First-principles data

Within PET-MAD-S 1.6 (machine-learned potential), the (110) face of tetragonal Ca3Mg4 (space group No. 139) (7.9-Å-thick slab) is found to have a surface energy γ of 0.58 J/m².
The (10-10) face of hexagonal Y6GaAs2 (space group No. 189) (13.6-Å-thick slab) was studied in r2SCAN, where its surface energy γ equals 0.69 J/m².
The (110) face of orthorhombic Pd2NiTe2 (space group No. 72) (10.9-Å-thick slab) was studied in HISS (remark: doubtful: it includes the strain energy of another functional's geometry), where its surface energy γ equals 0.66 J/m².
Within PBEsol, the (010) face of orthorhombic Fe4Co4PtNi (space group No. 38) (5.4-Å-thick slab) is found to have a surface energy γ of 2.76 J/m².
The (010) face of monoclinic CoNi2Se4 (space group No. 12) (7.2-Å-thick slab) was studied in r2SCAN, where its surface energy γ equals 0.54 J/m².
The (100) face of orthorhombic Fe2PdAl2B2 (space group No. 65) (4.3-Å-thick slab) was studied in HSE06 (remark: doubtful: it includes the strain energy of another functional's geometry), where its surface energy γ equals 2.43 J/m².
Within r2SCAN+rVV10, the (001) face of monoclinic TaW4Mo (space group No. 11) (15.5-Å-thick slab) is found to have a surface energy γ of 3.79 J/m².
Within r2SCAN, the (100) face of monoclinic ordered In0.8Al0.2P0.4Sb0.6 (space group No. 5) (9.7-Å-thick slab) is found to have a surface energy γ of 0.71 J/m².
Within MACE-MPA-0 (machine-learned potential), the (010) face of monoclinic ZrCoSi (space group No. 11) (7.5-Å-thick slab) is found to have a surface energy γ of 2.32 J/m².
The (010) face of orthorhombic V3Mo2Ru (space group No. 65) (12.8-Å-thick slab) was studied in r2SCAN+D3(BJ)-ATM, where its surface energy γ equals 3.20 J/m².
Within PBEsol, the (11-20) face of trigonal ordered In0.5Al1.5NP (space group No. 156) (8.8-Å-thick slab) is found to have a surface energy γ of 0.13 J/m².
Within r2SCAN+SOC, the (110) face of cubic Bi2Pd (space group No. 225) (14.3-Å-thick slab) is found to have a surface energy γ of 0.47 J/m².
Within r2SCAN, the (110) surface of BaHg2 (space group Imma) (6.5 Å film) is found to have a surface energy γ of 0.58 J/m².
Within HSE06, the (100) face of tetragonal CaAg2Zn2 (space group No. 139) (4.2-Å-thick slab) (remark: doubtful: it includes the strain energy of another functional's geometry) is found to have a surface energy γ of 0.77 J/m².
The (010) face of orthorhombic Ti6O (space group No. 65) (8.1-Å-thick slab) was studied in r2SCAN, where its surface energy γ equals 2.73 J/m².
Within r2SCAN, the (100) face of monoclinic Ag4ZnIn2 (space group No. 12) (11.6-Å-thick slab) is found to have a surface energy γ of 0.77 J/m².